Simulation summary

WC (tungsten monocarbide) (#187), WC-type, uniaxial tension along [10-10], other stress components relaxed / r²SCAN / interatomic distance of the most elongated W-C neighbor pair at 0% strain in tension 2.199 Å / interatomic distance of the most elongated W-C neighbor pair at 1% strain in tension 2.208 Å / interatomic distance of the most elongated W-C neighbor pair at 2.5% strain in tension 2.222 Å / interatomic distance of the most elongated W-C neighbor pair at 5% strain in tension 2.248 Å / interatomic distance of the most elongated W-C neighbor pair at 7.5% strain in tension 2.278 Å / interatomic distance of the most elongated W-C neighbor pair at 10% strain in tension 2.310 Å